a regular As-As bond near the interface of Al2O3 on As-terminated In0.5Ga0.5As(001), 1.2 Å into the In0.5Ga0.5As from interface 1, the upper As-terminated (001) face of In0.5Ga0.5As against Al2O3, total charge 0, reaction: among the atoms of As-As + NH3, a step that breaks As-Al, O-Al and N-H and forms As-H / DFT-HSE06 (remark: one path at one site in one model; the products have a lower arrangement; not checked against measurements) / FS energy referenced to the separated reactants, neutral site and gas-phase NH3: 0.22 eV